Computed values

Formula	Space group	Method	Result
PdCu2Au	Pmmn	r²SCAN	Pd 4d orbital occupancy per atom 9.5; Pd 4d-band center vs. E<sub>F</sub> (occupied states) -2.70 eV; Cu 3d orbital occupancy per atom 9.8; Cu 3d-band center vs. E<sub>F</sub> (occupied states) -2.34 eV; Au 5d orbital occupancy per atom 9.7; Au 5d-band center vs. E<sub>F</sub> (occupied states) -4.80 eV
Sr3CaTi4O12	C2	r²SCAN	Ti 3d orbital occupancy per atom 2.0; DOS-weighted average of E − E<sub>VBM</sub> over occupied Ti 3d states -3.24 eV; O 2p orbital occupancy per atom 5.1; DOS-weighted average of E − E<sub>VBM</sub> over occupied O 2p states -2.17 eV
Sr<sub>3</sub>NbAs<sub>3</sub>O	Pnma, No. 62	r2SCAN+rVV10	Nb 4d orbital occupancy per atom 3.7; DOS-weighted average of E − E<sub>VBM</sub> over occupied Nb 4d states -2.66 eV; As 4s orbital occupancy per atom 1.7; DOS-weighted average of E − E<sub>VBM</sub> over occupied As 4s states -9.50 eV; As 4p orbital occupancy per atom 4.4; DOS-weighted average of E − E<sub>VBM</sub> over occupied As 4p states -1.35 eV
iridium zinc boride Ir<sub>11</sub>Zn<sub>6</sub>B<sub>5</sub>	Pmm2, No. 25	r²SCAN	Ir 5d orbital occupancy per atom 8.1; Ir 5d-band center vs. E<sub>F</sub> (occupied states) -3.38 eV; Zn 3d orbital occupancy per atom 10; Zn 3d-band center vs. E<sub>F</sub> (occupied states) -7.29 eV; B 2p orbital occupancy per atom 2.6; B 2p-band center vs. E<sub>F</sub> (occupied states) -5.43 eV
C<sub>13</sub>H<sub>17</sub>Cl<sub>2</sub>NO	P2<sub>1</sub>, No. 4	r2SCAN+rVV10	C 2p orbital occupancy per atom 2.8; DOS-weighted average of E − E<sub>VBM</sub> over occupied C 2p states -4.52 eV; H 1s orbital occupancy per atom 0.7; DOS-weighted average of E − E<sub>VBM</sub> over occupied H 1s states -5.05 eV; O 2p orbital occupancy per atom 4.6; DOS-weighted average of E − E<sub>VBM</sub> over occupied O 2p states -3.28 eV
C<sub>8</sub>H<sub>15</sub>Cl<sub>3</sub>HgN<sub>2</sub>	Cc, No. 9	r2SCAN+rVV10	C 2p orbital occupancy per atom 3.0; DOS-weighted average of E − E<sub>VBM</sub> over occupied C 2p states -4.41 eV; Cl 3p orbital occupancy per atom 5.6; DOS-weighted average of E − E<sub>VBM</sub> over occupied Cl 3p states -1.15 eV
NdCr4Al8	I4/mmm	r²SCAN	Nd 5d orbital occupancy per atom 2.4; Nd 5d-band center vs. E<sub>F</sub> (occupied states) -2.47 eV; Cr 3d orbital occupancy per atom 5.1; Cr 3d-band center vs. E<sub>F</sub> (occupied states) -2.44 eV; Al 3p orbital occupancy per atom 2.2; Al 3p-band center vs. E<sub>F</sub> (occupied states) -3.58 eV
K2ZrWN4	I-4	r²SCAN	K 3p orbital occupancy per atom 6.0; DOS-weighted average of E − E<sub>VBM</sub> over occupied K 3p states -13.33 eV; Zr 4d orbital occupancy per atom 2.2; DOS-weighted average of E − E<sub>VBM</sub> over occupied Zr 4d states -2.46 eV; W 5d orbital occupancy per atom 3.5; DOS-weighted average of E − E<sub>VBM</sub> over occupied W 5d states -3.35 eV